Formula, Space group, Method, Result
LaMgPd2Si2, P-3m1, r2SCAN, interband imaginary permittivity ε″ at 0.5 eV 50; interband imaginary permittivity ε″ at 0.75 eV 32; interband imaginary permittivity ε″ at 1 eV 17; interband imaginary permittivity ε″ at 1.25 eV 15; interband imaginary permittivity ε″ at 1.5 eV 13; interband imaginary permittivity ε″ at 2 eV 7.0
TiNbIn, C2/m, r2SCAN, interband imaginary permittivity ε″ at 3 eV 18; interband imaginary permittivity ε″ at 5 eV 11
PdPtGe2, P2_1/m, r2SCAN, interband imaginary permittivity ε″ at 0.5 eV 47; interband imaginary permittivity ε″ at 0.75 eV 38; interband imaginary permittivity ε″ at 1 eV 24; interband imaginary permittivity ε″ at 1.25 eV 21; interband imaginary permittivity ε″ at 1.5 eV 22; interband imaginary permittivity ε″ at 2 eV 21
MgCu5Au7, Imm2, r2SCAN, interband imaginary permittivity ε″ at 0.5 eV 108; interband imaginary permittivity ε″ at 0.75 eV 59; interband imaginary permittivity ε″ at 1 eV 27; interband imaginary permittivity ε″ at 1.25 eV 15; interband imaginary permittivity ε″ at 1.5 eV 11; interband imaginary permittivity ε″ at 2 eV 8.5
BaRhSiN, P4/nmm, r2SCAN, interband imaginary permittivity ε″ at 0.5 eV 35; interband imaginary permittivity ε″ at 0.75 eV 13; interband imaginary permittivity ε″ at 1 eV 4.3; interband imaginary permittivity ε″ at 1.25 eV 5.8; interband imaginary permittivity ε″ at 1.5 eV 8.0; interband imaginary permittivity ε″ at 2 eV 12
ScCu2Ga2, P4/nmm, r2SCAN, interband imaginary permittivity ε″ at 0.5 eV 46; interband imaginary permittivity ε″ at 0.75 eV 43; interband imaginary permittivity ε″ at 1 eV 29; interband imaginary permittivity ε″ at 1.25 eV 21; interband imaginary permittivity ε″ at 1.5 eV 14; interband imaginary permittivity ε″ at 2 eV 11
Sc6P2Te3Se, C2/m, r2SCAN, interband imaginary permittivity ε″ at 3 eV 7.0; interband imaginary permittivity ε″ at 5 eV 9.0
Mg4Pt2InGa, P-6m2, r2SCAN, interband imaginary permittivity ε″ at 3 eV 9.2; interband imaginary permittivity ε″ at 5 eV 5.9
ScZrCS, P-3m1, r2SCAN, interband imaginary permittivity ε″ at 3 eV 8.8; interband imaginary permittivity ε″ at 5 eV 7.6
TiVPd, P4/nmm, r2SCAN, interband imaginary permittivity ε″ at 0.5 eV 63; interband imaginary permittivity ε″ at 0.75 eV 48; interband imaginary permittivity ε″ at 1 eV 42; interband imaginary permittivity ε″ at 1.25 eV 34; interband imaginary permittivity ε″ at 1.5 eV 26; interband imaginary permittivity ε″ at 2 eV 26
ScAg4In, F-43m, r2SCAN, interband imaginary permittivity ε″ at 3 eV 11; interband imaginary permittivity ε″ at 5 eV 4.6
Pd12GaSb3, P4/mmm, r2SCAN, interband imaginary permittivity ε″ at 0.5 eV 36; interband imaginary permittivity ε″ at 0.75 eV 25; interband imaginary permittivity ε″ at 1 eV 32; interband imaginary permittivity ε″ at 1.25 eV 40; interband imaginary permittivity ε″ at 1.5 eV 43; interband imaginary permittivity ε″ at 2 eV 34
NbBeSi, Pnma, r2SCAN, interband imaginary permittivity ε″ at 3 eV 15; interband imaginary permittivity ε″ at 5 eV 13
ScNbMo14, Cmmm, r2SCAN, interband imaginary permittivity ε″ at 3 eV 23; interband imaginary permittivity ε″ at 5 eV 17
TiWRe, Cmcm, r2SCAN, interband imaginary permittivity ε″ at 0.5 eV 28; interband imaginary permittivity ε″ at 0.75 eV 21; interband imaginary permittivity ε″ at 1 eV 24; interband imaginary permittivity ε″ at 1.25 eV 26; interband imaginary permittivity ε″ at 1.5 eV 27; interband imaginary permittivity ε″ at 2 eV 31
Y2RhAl8, P4/mmm, r2SCAN, interband imaginary permittivity ε″ at 3 eV 17; interband imaginary permittivity ε″ at 5 eV 10